Computed values

Calculations on the rhodium interstitial in Si (charge 0, spin 1/2, about C2v symmetry, nucleus: Rh with 10 Si at 2.41 to 2.89 Å, part of the defect and with the most spin) with DFT-HSE06 (remark: transition-metal guests' couplings missed their lab check; sensitive to the k-mesh; the orbital term is left out, and may be large) yield a principal ¹⁰³Rh hyperfine value (smallest in size) of 19.5 MHz, a principal ¹⁰³Rh hyperfine value (middle in size) of 19.8 MHz, a principal ¹⁰³Rh hyperfine value (largest in size) of 61.9 MHz and a core-polarization part of the isotropic ¹⁰³Rh hyperfine coupling of 9.63 MHz.